When Y2Hf2O7 pyrochlore is calculated with r2SCAN, the shear modulus is 103 GPa and the modulus of elasticity is 260 GPa. We ran r²SCAN+rVV10 with HSE06 band edges on a cubic PtSn2(110) contact to monoclinic Sc2Si2O7(010) (remark: this method failed a lab check: a barrier's change between two metals on one substrate) and found that its Schottky barrier Φ_n is 2.71 eV and its Schottky barrier Φ_p is 3.68 eV.